First-principles data

ordered AuIn$_{0.5}$Al$_{0.5}$Te$_{2}$ (I$\bar{4}$, No. 82), on the lattice of Ag2InAlTe4 / HSE / calculated minimum direct band gap: 0.469 eV
AlYLa$_{2}$O$_{6}$ (R$\bar{3}$, No. 148) / PET-MAD-S 1.6+D3(BJ) (machine-learned potential) / average volume per atom: 12.9 A^3/atom
Al$_{7}$P$_{2}$As$_{3}$Sb$_{2}$ (R3m, No. 160) / GGA-PBEsol / compression modulus: 69 GPa
InTlCl$_{3}$ (R3, No. 146), +1.5% biaxial strain in the (0001) plane / v2-sregTM / calculated energy band gap: 2.12 eV
FeRh3Al2 (P4/mmm), -1.5% uniaxial strain along [100] / HSE / calculated energy band gap: 0.00 eV
SrCaRh4Sn4 (Cmmm) / r²SCAN / mean nearest-neighbour (NN) distance of calcium for a coordination number of 16: 3.526 Å
CsVP2 (Fd-3m) / r²SCAN (remark: without LO-TO splitting) / highest optical phonon frequency at Γ: 520 cm-1
In₄AlGaP₂As₄ (Cm), ε_biax = -1.5% in the (001) plane / HSE / average volume per atom: 25.1 A^3/atom
ScInO$_{3}$ (R3c, No. 161) / r²SCAN / m$_{e}$*: 0.40 m₀
ordered Cd$_{0.5}$Zn$_{0.5}$Se (Pmc2$_{1}$, No. 26) / PET-OMAD-S (machine-learned potential) / frequency of the lowest Γ-point optical mode (negative values denote imaginary frequencies): 35.41 cm-1
WTaNbAl9 (Fmm2) / GGA-PBEsol / calculated energy band gap: 0.00 eV
GeSi$_{2}$ (I4$_{1}$/amd, No. 141), at 1 GPa / r²SCAN (remark: doubtful: two programs disagree under PBEsol) / lattice thermal conductivity in the c direction at 300 K: 54.66 W/(m·K)
ordered CuBS$_{1.5}$Se$_{0.5}$ (C2, No. 5) / HSE / calculated minimum direct band gap: 2.595 eV
Cd3ZnS2Te2 (P3m1), at 1.5 GPa / r²SCAN (remark: without LO-TO splitting) / highest optical phonon frequency at Γ: 315 cm-1
Ag$_{4}$NiRh (Pmmm, No. 47), on the lattice of RhPdAg4 / GGA-PBEsol (remark: doubtful) / spin polarization around the Fermi energy: -21.93 %
TiNiSi2 (P4/nmm) / LDA (VWN) / DOS near E$_{F}$ (about ±0.2 eV): 0.721 states/eV per atom